{"compound": "bare Co(0001)", "system": "Al atom (bonded to 4 Co of the surface) of the adsorbed product of the step AlMe* → Al* + Me* (earlier: AlMe3 monomer dissociates at its bond to Me, then the fragment gives Me to the face), coverage 1.19 per nm²", "method": "r²SCAN+rVV10", "remark": "the product may have lower forms", "shortest Al–Co bond length to the surface [angstrom]": 2.32, "longest adsorbate–surface Al–Co bond [angstrom]": 2.86, "height along the surface normal, measured from the adsorbate-free slab's topmost heavy atom [angstrom]": 1.9}